Calculated properties

Pt2B [P63/mmc] by DFT (PBEsol) -> density of states within about 0.4 eV of the Fermi energy 0.508 states/eV per atom
ordered AgGa<sub>0.5</sub>Al<sub>0.5</sub>Te<sub>2</sub> [Fmm2] by GAM -> theoretical bandgap 0.3 eV
La2Pd2O5 [P42/m], (101) surface, 8.5 Å film by DFT (PBEsol) -> ionization potential 4.6 eV
Cs<sub>2</sub>BaThS<sub>4</sub> [P2/m], neutral Ba vacancy defect, periodic cell with 32 atoms by mBEEF -> net spin magnetization integrated over the cell 1.999 μB, max. atomic spin moment m<sub>s</sub> 0.201 μB